Calculated properties

compound  symmetry  case  theory  remark  result
TaPt (110) surface  Cmcm, no. 63  10.8 Å slab  DFT-r2SCAN  -  density of states N(E) averaged over approximately EF ± 0.2 eV 0.857 states/eV per atom
IrCuAl₂ (110) surface  Cmme, no. 67  4.3 Å slab  DFT-r2SCAN  -  density of states N(E) averaged over approximately EF ± 0.2 eV 0.547 states/eV per atom
Ti₅Ru₄Pd (110) surface  P4/mmm, no. 123  8.7 Å slab  EV93  -  density of states N(E) averaged over approximately EF ± 0.2 eV 0.721 states/eV per atom
Zr₃IrGa₅  P6̄2m, no. 189  -  DFT-PBEsol  -  density of states N(E) averaged over approximately EF ± 0.2 eV 0.391 states/eV per atom; modulus of rigidity (Hill average) 75.92 GPa; E_VRH 193.0 GPa; elastic constant C11 214.8 GPa; elastic constant C12 91.49 GPa; elastic constant C13 106.7 GPa
TiSnTaS₆  Cm, no. 8  -  DFT (LDA)  -  density of states N(E) averaged over approximately EF ± 0.2 eV 0.306 states/eV per atom
Ru4CuAl5  P4/m  (110) surface, 9.3 Å film  DFT-PBEsol  -  density of states N(E) averaged over approximately EF ± 0.2 eV 0.702 states/eV per atom
PtAg  -  (110)-oriented film, parent-cubic {100} orientation, thickness of about 8 Å, with replacement of the outermost silver by gold  DFT-r2SCAN  -  density of states N(E) averaged over approximately EF ± 0.2 eV 0.679 states/eV per atom
ScZr4In5  P4/mmm  (101) surface, 9.3 Å film  DFT (LDA)  -  density of states N(E) averaged over approximately EF ± 0.2 eV 0.922 states/eV per atom
TiMnRuSn  F4̄3m, no. 216  -  PBEsol+SOC  -  density of states N(E) averaged over approximately EF ± 0.2 eV 0.742 states/eV per atom; maximum atom-resolved spin moment 1.092 μ_B; maximum absolute local orbital moment 0.050 μ_B
LaYAsSb (112̄0) surface  R3m, no. 160  10.8 Å slab  DFT-PBEsol  -  density of states N(E) averaged over approximately EF ± 0.2 eV 0.379 states/eV per atom
NiAs-type IrSn (100) surface  P6₃/mmc, no. 194  10.0 Å slab  SOGGA  -  density of states N(E) averaged over approximately EF ± 0.2 eV 0.643 states/eV per atom
Sc₄WRu₅ (110) surface  P4/mmm, no. 123  4.4 Å slab  DFT-PBEsol  doubtful  density of states N(E) averaged over approximately EF ± 0.2 eV 0.728 states/eV per atom